DFT results

RPBE on r2SCAN geometries predicts that Ti impurity in iridium monosilicide (IrSi) (#62) (rich limits from the elemental reference phases or the onset of spontaneous vacancy formation, neglecting secondary compound phases) (remark: the same calculation in r2SCAN missed its lab check; this route is in doubt) has an activation energy for Ir-vacancy-mediated diffusion at equilibrium under Ir-rich conditions, referenced to the most stable site of 5.26 eV and an equilibrium activation energy for diffusion by the Ir vacancy mechanism, relative to its most stable site (Si-rich limit) of 3.06 eV.